First-principles data

## bare amorphous HfO2 substrate, tricarbonyl(trimethylenemethane)ruthenium adsorbed, 1.19 nm² surface unit cell
rev-vdW-DF2//r2SCAN+rVV10 results
remark: this method missed its lab check on desorption; one patch of a glass that a learned potential made; the adsorbed molecule has a nearly broken bond
ΔE_ads for the molecularly adsorbed state (negative = stable): -0.82 eV

## pristine W(110), H2 adsorbed on a full inhibitor layer of methanethiol (bound by MeSH → CH3S* + ½ H2; 8.1 per nm²), 1.48 nm² surface unit cell
transition-state theory on r2SCAN+rVV10 results
remark: this method missed its lab check on layers' densities and losses
log10 k_des (k_des in s⁻¹) for desorption of the intact molecule at 450 °C: 13.1

## Ru(0001), with a quarter layer of O in hcp hollows (2×2), reaction Hf(MeCp)2Me(OMe) → Hf(MeCp)2Me* + OMe* (Hf(MeCp)2Me(OMe) = methoxo(methyl)bis(methylcyclopentadienyl)hafnium), 1.01 nm² cell
RPBE//r2SCAN+rVV10 results
remark: r2SCAN+rVV10 missed its lab check on barriers; a lower path may exist; crowded by its periodic images
activation barrier relative to the adsorbed state: 0.52 eV
transition-state level, with the zero of energy at the separated reactants: 2.37 eV

## a-SiO2 with an OH site density of 4.1 sites/nm², reaction [C4H12NSi]* + RuCpEt(CO)2 → [C4H12NSi]Ru(C5H5)Et(CO)* + CO (RuCpEt(CO)2 = dicarbonyl(cyclopentadienyl)(ethyl)ruthenium) at a full inhibitor layer of bis(dimethylamino)dimethylsilane (bound by SiMe2(NMe2)2 + H* → SiC4H12N* + C2H7N; 2.1 per nm²), less one molecule per cell,, 1.45 nm² supercell, gas pressure 10 Pa
transition-state theory on rev-vdW-DF2//r2SCAN+rVV10 results
remark: not checked against measurements; an unconfirmed saddle; one patch of a glass that a learned potential made; the reference layer relaxed to a lower form; the slab has a lower form; with estimated vibrations
log10 of the first-order rate constant for reaction of the adsorbed species, in s⁻¹, at 250 °C: -11.8

## (110) face of molybdenum with a half monolayer of atomic oxygen adsorbed in threefold hollow positions (2×1 periodicity), reaction RuCp2 → C10H9Ru* + H* (by C-H scission, on the surface's metal atoms; RuCp2 = bis(cyclopentadienyl)ruthenium), 1.12 nm² surface unit cell
RPBE//r2SCAN+rVV10 results
remark: not checked against measurements
reaction energy to the adsorbed products, relative to the separated reactants: 1.01 eV

## TiN(111), with a full layer of O in the places of the next N, and H on one O in three, carrying the product of O-H* + Ru(EtCp)(NC4H4) → O-Ru(EtCp)* + pyrrole, reaction Ru(EtCp)* + H2 → RuH(EtCp)* + H* (with that H on an atom that held the fragment), 0.93 nm² surface unit cell
optB88-vdW//r2SCAN+rVV10 results
remark: not checked against measurements; the precursor's own reaction is doubtful
activation barrier relative to the adsorbed state: 0.68 eV
transition-state level, with the zero of energy at the separated reactants: 0.54 eV
reaction energy to the adsorbed products, relative to the separated reactants: 0.44 eV

## Si0.5Ge0.5(100)-(2×1):H (1 H per dimer atom), B2H6 adsorbed, 1.22 nm² surface unit cell
r2SCAN+rVV10 results
remark: one random arrangement of the alloy
adsorption-induced change in cell dipole moment, positive with the positive end outward: 0.00 e Å
ZPE correction to the adsorption energy: 0.02 eV
ΔS_ads^harm at 250 °C, 1 bar: -112 J/(mol K)

## pristine Cu(111), reaction HfCp(NMe2)3 → C11H22HfN3* + H* (by C-H scission; HfCp(NMe2)3 = (cyclopentadienyl)tris(dimethylamido)hafnium) at a full inhibitor layer of isopropanol (bound by iPrOH → C3H7O* + ½ H2; 3.4 per nm²), 1.48 nm² surface unit cell
r2SCAN+rVV10 results
remark: the inhibitors move aside, over an unknown barrier
transition-state Bader charge of the reacting Cu atom: -0.06 e
transition-state Bader charge of the reacting C atom: 0.55 e
transition-state Bader charge of the reacting H atom: -0.26 e

## amorphous Si3N4 with 4.3 NH2 and 4.3 NH per nm², reaction N-H* + Ru(EtCp)2 → N-Ru(EtCp)* + EtCpH (Ru(EtCp)2 = bis(ethylcyclopentadienyl)ruthenium) at a full inhibitor layer of 1,2-ethanedithiol (bound by ethanedithiol + NH2* → C2H5S2* + NH3; 3.4 per nm²), less one molecule per cell,, 1.16 nm² cell
rev-vdW-DF2//r2SCAN+rVV10 results
remark: not checked against measurements; its edge-sharing tetrahedra may be unusually reactive; one patch of a glass that a learned potential made; the reference layer relaxed to a lower form; the slab has a lower form
reaction energy to the adsorbed products, relative to the separated reactants: 1.41 eV

## NH2/H-terminated Si(100)-(2×1) (one of each per dimer, all NH2 on the same side of the dimer row), reaction N-H* + RuO4 → N-RuO3(OH)*, 1.18 nm² surface unit cell
r2SCAN+rVV10 results
newly formed H-O bond length in the product: 0.97 Å
newly formed Ru-N bond length in the product: 2.19 Å

## model of the native oxide film on cobalt, wurtzite CoO(0001) with bridging OH at a surface density of 5.7 nm⁻², reaction O-H* + Ru(EtCp)2 → O-Ru(EtCp)* + EtCpH (Ru(EtCp)2 = bis(ethylcyclopentadienyl)ruthenium) at a full inhibitor layer of (dimethylamino)trimethylsilane (bound by SiMe3(NMe2) + H* → SiC3H9* + C2H7N; 2.8 per nm²), 1.40 nm² supercell, gas pressure 10 Pa
transition-state theory on optB88-vdW//r2SCAN+rVV10 results
remark: not checked against measurements; from a constrained structure, not a true saddle; this method nearly closes the oxide's gap; with estimated vibrations
log10 of the first-order rate constant for reaction of the adsorbed species, in s⁻¹, at 250 °C: -38.9

## a-Al2O3 with an OH site density of 7.2 sites/nm², MoO2Cl2 adsorbed on a full inhibitor layer of butylsilane (bound by SiH3(nBu) + H* → SiC4H11* + H2; 2.7 per nm²), 1.11 nm² surface unit cell
transition-state theory on HSE06-D3(BJ)//r2SCAN+rVV10 results
remark: not checked against measurements; one patch of a glass that a learned potential made; the slab has a lower form; with estimated vibrations
Arrhenius parameter Ea of molecular desorption at 400 °C: 0.91 eV
log10 k_des (k_des in s⁻¹) for desorption of the intact molecule at 250 °C: 9.4
log10 k_des (k_des in s⁻¹) for desorption of the intact molecule at 400 °C: 11.4
log10 k_des (k_des in s⁻¹) for desorption of the intact molecule at 550 °C: 12.6